[DFT (LDA)] Sc4Si3GeO14 [Pm, no. 6] (remark: doubtful: it includes the strain energy of another functional's geometry): enthalpy of formation = -3.26 eV atom⁻¹
[r2SCAN+rVV10] TaMoCo4 [F-43m], on the lattice of HfMoCo4: magnetic moment per atom = 1.24 μ_B/atom
[hybrid DFT (HSE06)] Mg4CdS4Se [I-4m2, no. 119], -3% biaxial strain in the (110) plane: theoretical Eg (direct) = 3.605 eV
[SevenNet-l3i5 (machine-learned potential)] SnFe3Ge2 [P6/mmm], -1.5% uniaxial strain along [11-20], other dimensions held (remark: without LO-TO splitting): highest-frequency Γ mode without LO–TO splitting = 284 cm⁻¹
[DFT-PBEsol] SnSi3O8 [P-4, no. 81] (remark: doubtful): hole effective mass mh* harmonically averaged over directions = 4.618 m_e
[DFT (LDA)] Zn2Cd3SeTe4 [I-4m2, no. 119]: θD from elastic constants = 180.2 K
[GAM] AgNb2C [R-3m, no. 166]: lowest zone-center optical phonon frequency (negative if imaginary) = 68.56 cm⁻¹
[PBEsol on HSE06 bands+SOC] GaBP2 [P-4m2, no. 115]: one-third of the trace of the electron mobility tensor at 300 K = 1309 cm²/(V s), μe along c at 300 K = 1949 cm²/(V s), one-third of the trace of the hole mobility tensor at 300 K = 729.5 cm²/(V s), μh (⊥ c, 300 K) = 687.8 cm²/(V s)
[LAK] InAgHg2Se4 [I-42m, no. 121]: enthalpy of formation = -0.34 eV atom⁻¹
[hybrid DFT (HSE06)] Sn2Zn2CaSr [P3m1, no. 156] (remark: doubtful: it relaxed to a cell whose proportions differ from the given one's by over 8%): atomic volume = 26.9 Å3/atom
[DFT (r2SCAN)] Al3In2P5 [R3m, no. 160] (remark: without LO-TO splitting): highest-frequency Γ mode without LO–TO splitting = 469 cm⁻¹
[hybrid DFT (HSE06)] CaNiLiGa [R3m]: enthalpy of formation = -0.29 eV atom⁻¹
[DFT-PBEsol] AgSrAsO4 [Cmcm, no. 63]: hole effective mass mh* harmonically averaged over directions = 1.441 m_e, modulus of rigidity (Hill average) = 24.57 GPa, polycrystalline Young's modulus (Hill) = 67.32 GPa, ν (Hill average) = 0.370, polycrystalline longitudinal sound velocity = 4.738 km/s
[DFT-PBEsol] Al2Cu2SSe3 [C2, no. 5]: lowest zone-center optical phonon frequency (negative if imaginary) = 60.84 cm⁻¹
[DFT (LDA)] InBiO2S [P4mm, no. 99]: elastic constant C33 = 136.3 GPa, elastic constant C44 = 12.59 GPa, ν (Hill average) = 0.363, polycrystalline longitudinal sound velocity = 4.374 km/s, speed of sound (shear waves, polycrystal) = 2.029 km/s, θD from elastic constants = 259.9 K
[hybrid DFT (HSE06)] W4Nb2Ta2B3C [Cm, no. 8]: enthalpy of formation = -0.37 eV atom⁻¹